With HSE06@PBE, we obtain for YAl5N6 [C2/m] a computed band gap of 3.15 eV.

With r2SCAN meta-GGA, we obtain for yttrium fluoride [Pm-3m] a computed band gap of 8.03 eV.